Computed values

## Pd(001)/PbTiO3(001)/SrRuO3(001) capacitor, listed top to bottom, with SrO-ended SrRuO3 and tetragonal P4mm PbTiO3, in short circuit, 17 cation planes thick, ending in TiO2, cubic perovskite SrRuO3 and fcc Pd strained to fit the film, abrupt single-domain model
r2SCAN+rVV10 results
remark: not checked against measurements; carriers spilled into the film in r2SCAN+rVV10, so barriers and fields reflect a pinned band edge, not the interface
voltage on the top electrode that makes both polarities equally stable (to first order): -0.39 V